DFT results

[SCAN0] tungstenite (WS2) [P63/mmc], point defect Li(W), 1-in-8 replacement (remark: doubtful): net spin moment of the cell = 1 μB
[DFT (PBEsol)] Ir6Rh6TiAl3 [Fmm2]: longitudinal speed of sound in a polycrystal = 5.524 km/s, transverse speed of sound in a polycrystal = 2.881 km/s, elastic Debye temperature = 400.4 K
[r2SCAN meta-GGA] Pd2AuZn3 [P4/mmm], point defect Zn(Pd)⁰, simulation box of 24 atoms: density of states within about 0.4 eV of the Fermi level = 0.316 states/eV per atom
[HSE06 hybrid DFT] GeSiCSn(1 0 0) surface [Pmm2], 5.4 Å slab: theoretical band gap = 0.00 eV
[TM] SrCuAs, film, in (11-20) orientation,, ~8 Å thick, indexed on the ordered crystal's axes, outermost As replaced by P: ionization potential = 3.12 eV
[DFT (PBEsol)] Ca3Bi3As2PS3 [Cm]: volume = 24.7 Å³ per atom
[HSE06 hybrid DFT] MgCd3S3Se(0 1 0) surface [Cm], 4.1 Å slab: electron affinity = 3.39 eV
[HSE06 hybrid DFT] KNaCuAs [P21/m], point defect Cd(Cu), 1-in-8 replacement (remark: doubtful: it includes the strain energy of another functional's geometry): substitution energy = 1.09 eV
[r2SCAN meta-GGA] BaGa4(1 0 0) surface [I4/mmm], 9.1 Å slab: mean distance to the nearest neighbour = 2.806 Å, distance between the film's outermost nuclei = 7.201 Å, shortest distance between two atoms = 2.617 Å
[r2SCAN+rVV10] Mg2Ni3In [P63/mmc], (10-10) surface, 8.8 Å film: density of states within about 0.2 eV of the Fermi level = 0.610 states/eV per atom
[DFT (PBEsol)] RhAu3Cu4(1 0 0) surface [C2/m], 10.0 Å slab: density of states within about 0.2 eV of the Fermi level = 0.454 states/eV per atom
[BEEF-vdW] Y5Zn2Bi [I4/mcm], point defect Li(Zn), 1-in-8 replacement (remark: doubtful: it includes the strain energy of another functional's geometry): substitution energy = 1.22 eV